[PET-MAD-S 1.6 (machine-learned potential)] Ti(112̄0) (P6/mmm), 4.6 Å film: specific surface energy = 2.14 J m-2; vs experimental value: Ti (phase not stated): mean surface energy 1.69 J/m² (solid-vapor, at the melting point)